Computed values

Compound, Symmetry, Method, Result
SrAg2AuIn, Imm2, DFT-r2SCAN, ε_2^inter(3 eV) 3.5; ε_2^inter(5 eV) 3.9
ScPd9Sb2, P4/mmm, DFT-r2SCAN, ε_2^inter(0.5 eV) 39; ε_2^inter(0.75 eV) 60; ε_2^inter(1 eV) 43; ε_2^inter(1.25 eV) 36; ε_2^inter(1.5 eV) 32; ε_2^inter(2 eV) 30
Mg8Zn2In, Immm, DFT-r2SCAN, ε_2^inter(3 eV) 6.5; ε_2^inter(5 eV) 1.1
Sr3YPt8, R3m, DFT-r2SCAN, ε_2^inter(3 eV) 10; ε_2^inter(5 eV) 5.6